compound & space group & case & method & DOS within ~0.2 eV of E$_F$ [states/eV per atom] \\
\hline
ZrPt$_6$Ag intermetallic & P4/mmm, No. 123 & -1.2% equibiaxial strain in (001) & vdW-DF & 0.829 \\